[DD-PBE0 on HSE06 geometries] zincblende boron nitride, boron-site vanadium, charge +1, spin 1/2, about D2d symmetry, nucleus: B with 4 N at 1.56 to 1.57 Å, 3.62 Å from the atom with the most spin, mean of 2 alike: isotropic ¹¹B hyperfine coupling a = 0.03 MHz, axial ¹¹B hyperfine coupling b (A∥ = a + 2b) = 0.54 MHz, quadrupole coupling eQVzz/h of ¹¹B = -0.13 MHz, net spin on the atom (in its Voronoi cell) = 0.000 electrons